DFT results

compound; symmetry; case; functional; remark; E_vac − E_CBM [eV]
Na3As-type Na3P; -; (0001) surface plane, d_slab = 4.4 Å; PBE+D3(BJ); -; 2.15
orthorhombic WMoSe3Te; Pmn2_1, orthorhombic; 2D slab, 2-layer slab; PBE+D3(BJ); doubtful; 4.32
monoclinic tin germanide SnGe5; C2/m, monoclinic; (110) surface plane, slab thickness 7.9 Å, H-passivated; DFT-LDA; -; 3.75
ilmenite-type NaNbO3; R-3; (10-11) surface, 8.9 Å film; r2SCAN meta-GGA; -; 2.52